Calculated properties

- AlAs [F-43m], under [221] uniaxial tensile stress: DFT (r2SCAN) lowest phonon frequency (over a small supercell's wavevectors without the translations, negative if imaginary, at 17.5% tensile strain) 2.49 THz
- F migration (inward) at IrSi(011) (Si termination), cell convention b < a < c, the least tightly bound atom in a 5.1 F/nm² overlayer (4 per cell), the others kept adsorbed, most stable site on the surface → most stable site with depth d ≤ 2.15 Å: RPBE + harmonic transition-state theory on rescaled rev-vdW-DF2 geometries and vibrations (remark: not checked against measurements; a lower route may have been missed) log10 of the rate constant in s⁻¹ (200 °C) -46.9, log10 of the rate constant in s⁻¹ (300 °C) -36.6, log10 of the rate constant in s⁻¹ (400 °C) -29.4
- adsorbate-free Cu(111), reaction NH3 → NH2* + H* (dissociative adsorption), 0.88 nm² surface cell: r²SCAN+rVV10 Bader charge of the reacting N atom at the transition state -1.11 e, Bader charge of the reacting H atom at the transition state -0.01 e
- vitreous MgAl2O4, one H2O molecule, deepest energy well in a single cell, centered 1.96 Å from the closest atom of the undisturbed matrix, with a closest contact of 1.49 Å between H and O: r²SCAN+rVV10 (remark: not checked against measurements; a learned potential made the glass; for the intact gas, which may also react with the glass) solution energy (from the free gas, negative if bound) -0.52 eV, zero-point correction to the solution energy 0.13 eV